Simulation summary

rev-vdW-DF2 predicts that Ru(C2H5)Cp(CO)2 adsorbed on Ru(0001) precovered with 7.5 NH per nm² (1.59 nm² cell) (remark: this method missed its lab check on clean surfaces; the layer has a lower arrangement that the search missed) has a change in adsorption energy relative to the clean surface (positive = weaker binding) of 0.82 eV. optB88-vdW//rev-vdW-DF2 gives SiH3N(CH3)2 adsorbed on Co/Si-terminated CoSi(100) precovered with 0.6 iPr-dad per nm² (1.56 nm² cell, iPr-dad: 1,4-diisopropyl-1,4-diazabutadiene) (remark: the same calculation in rev-vdW-DF2 missed its lab check on clean surfaces; it may split as it lands; an adsorbed state may be short-lived; the clean surface's cell may differ in width) a change in adsorption energy relative to the clean surface (positive = weaker binding) of 0.02 eV. rev-vdW-DF2 predicts that H2 on MeCp-covered Rh(211) (MeCp coverage 2.2 nm⁻²) (1.78 nm² cell) (remark: this method missed its lab check on clean surfaces; an adsorbed state may be short-lived; it may split as it lands; the clean surface's cell may differ in width) has a change in adsorption energy relative to the clean surface (positive = weaker binding) of 0.17 eV. RPBE//rev-vdW-DF2 gives Mo(CH2CHCH2)Cp(CO)2 adsorbed on Mo(321) precovered with 10.8 H per nm² (1.67 nm² cell) (remark: the same calculation in rev-vdW-DF2 missed its lab check on clean surfaces; an adsorbate's ring lies on the surface, and has nearly left its metal; an adsorbed state may be short-lived) a change in adsorption energy relative to the clean surface (positive = weaker binding) of 3.09 eV. rev-vdW-DF2 predicts that the CH3CH(CH3)OH adsorbate on the Ir(111) slab with a pre-existing adlayer of 1.9 Cp rings/nm² (1.61 nm² cell) (remark: this method missed its lab check on clean surfaces; the layer has a lower arrangement that the search missed; the clean surface's cell may differ in width; it binds differently on the clean surface) has a change in adsorption energy relative to the clean surface (positive = weaker binding) of 0.18 eV. rev-vdW-DF2 gives AlH3(N(CH3)3)* on Al/Co-terminated CoAl(110) precovered with 6.6 CO nm⁻² (0.91 nm² cell) (remark: this method missed its lab check on clean surfaces; it may split as it lands) a change in adsorption energy relative to the clean surface (positive = weaker binding) of 0.47 eV. r²SCAN+rVV10//rev-vdW-DF2 predicts that Si2Cl6 on N(CH3)2-covered, Si-terminated Mo3Si(110) (N(CH3)2 coverage 3.0 nm⁻²) (1.35 nm² cell) (remark: the same calculation in rev-vdW-DF2 missed its lab check on clean surfaces; it binds differently on the clean surface) has a change in adsorption energy relative to the clean surface (positive = weaker binding) of 0.21 eV. optB88-vdW//rev-vdW-DF2 gives Mo((CH3)3CN)2(N(CH3)2)2 adsorbed on Si-terminated tetragonal MoSi2(112) precovered with 4.8 CH3 per nm² (1.65 nm² cell) (remark: the same calculation in rev-vdW-DF2 missed its lab check on clean surfaces; it binds differently on the clean surface) a change in adsorption energy relative to the clean surface (positive = weaker binding) of 2.39 eV. optB88-vdW//rev-vdW-DF2 predicts that SiCl4 adsorbed on Si-terminated CoSi2(111) precovered with 2.7 Me-amd per nm² (1.49 nm² cell, Me-amd: N,N'-dimethylacetamidinate) (remark: the same calculation in rev-vdW-DF2 missed its lab check on clean surfaces; the layer has a lower arrangement that the search missed; the clean surface's cell may differ in width) has a change in adsorption energy relative to the clean surface (positive = weaker binding) of -0.58 eV. rev-vdW-DF2 gives SiH3SiH2 adsorbed on Si-terminated TaSi2(10-12) precovered with 7.9 CH3 per nm² (1.53 nm² cell) (remark: this method missed its lab check on clean surfaces; the surface itself rearranges; the layer rearranges into a higher form than its reference, and a lower one may exist; an adsorbed state may be short-lived; the layer has a lower arrangement that the search missed; the clean surface was searched harder than the layer) a change in adsorption energy relative to the clean surface (positive = weaker binding) of 0.64 eV. rev-vdW-DF2 gives PF3* on CsCl-structured RuSi(110), Ru/Si-terminated, precovered with 14.4 Si nm⁻² (0.97 nm² cell) (remark: this method missed its lab check on clean surfaces; an adsorbed state may be short-lived; it binds differently on the clean surface) a change in adsorption energy relative to the clean surface (positive = weaker binding) of 1.32 eV. RPBE//rev-vdW-DF2 predicts that a TiCl4 adsorbate on Al-terminated Al3Ti(110) bearing 17.1 H atoms nm⁻² (1.4 nm² cell) (remark: the same calculation in rev-vdW-DF2 missed its lab check on clean surfaces; an adsorbed state may be short-lived; the search may have missed a lower arrangement of the layer; it binds differently on the clean surface) has a change in adsorption energy relative to the clean surface (positive = weaker binding) of 0.97 eV.